r2SCAN+rVV10 gives CaYAuTe3 (Cmcm) an EFG tensor eigenvalue Vzz for Ca of -1.00 ×10²¹ V/m², an asymmetry parameter of the electric field gradient at Ca of 0.33, a magnitude of e²qQ/h at the Ca site of 0.991 MHz, a highest ν_NQR(Ca) of 0.210 MHz, an EFG tensor eigenvalue Vzz for Y of 2.51 ×10²¹ V/m² and an asymmetry parameter of the electric field gradient at Y of 0.91.

DFT-r2SCAN gives Zr6RhBi (Pm-3, cubic) an EFG tensor eigenvalue Vzz for Zr of -10.0 ×10²¹ V/m², an asymmetry parameter of the electric field gradient at Zr of 0.84, a magnitude of e²qQ/h at the Zr site of 42.7 MHz, a highest ν_NQR(Zr) of 11.6 MHz, an EFG tensor eigenvalue Vzz for Rh of 0.00 ×10²¹ V/m² and an EFG tensor eigenvalue Vzz for Bi of 0.00 ×10²¹ V/m².

DFT-r2SCAN gives BaMg2GaGe (I4mm) an EFG tensor eigenvalue Vzz for Ge of 5.84 ×10²¹ V/m², an asymmetry parameter of the electric field gradient at Ge of 0.00, a magnitude of e²qQ/h at the Ge site of 27.7 MHz and a highest ν_NQR(Ge) of 4.61 MHz.

DFT-r2SCAN predicts that CsPaGeO5 (C2/c, monoclinic) has an EFG tensor eigenvalue Vzz for Ge of 2.28 ×10²¹ V/m², an asymmetry parameter of the electric field gradient at Ge of 0.61, a magnitude of e²qQ/h at the Ge site of 10.8 MHz and a highest ν_NQR(Ge) of 1.74 MHz.